a free-standing (101) film of 8 cation layers cut from polar orthorhombic (Pca21) HfO2, polar axis c, with 1 HF taken up on each face per 36 Å² cell
functional: r²SCAN+rVV10
remark: not checked against measurements
effective coordination number (ECN) in cation layer 7, counting from the positively polarised face: 6.2
effective coordination number (ECN) in cation layer 8, counting from the positively polarised face: 5.5

free-standing (001) slab of polar orthorhombic (Pca21) Hf₀.₅Zr₀.₅O₂ with 12 cation layers, bulk polarization along c, layer-by-layer Hf/Zr ordering, no adsorbates, face labels follow the as-cut polarization
functional: r²SCAN+rVV10
remark: not checked against measurements; the film left that phase as it relaxed, and what it became depends on the search
effective coordination number (ECN) in cation layer 7, counting from the positively polarised face: 6.4
effective coordination number (ECN) in cation layer 8, counting from the positively polarised face: 6.6
effective coordination number (ECN) in cation layer 9, counting from the positively polarised face: 6.6
effective coordination number (ECN) in cation layer 10, counting from the positively polarised face: 6.6
effective coordination number (ECN) in cation layer 11, counting from the positively polarised face: 6.3
effective coordination number (ECN) in cation layer 12, counting from the positively polarised face: 4.9

free-standing (001) slab of polar orthorhombic (Pca21) ZrO₂ with 8 cation layers, [001] polar axis, fluorine replacing oxygen 2 for 1, 2 O replaced per 27 Å² on each face, face polarity from the unrelaxed cut
functional: r²SCAN+rVV10
remark: not checked against measurements; the film left that phase as it relaxed, and what it became depends on the search
effective coordination number (ECN) in cation layer 7, counting from the positively polarised face: 6.7
effective coordination number (ECN) in cation layer 8, counting from the positively polarised face: 6.9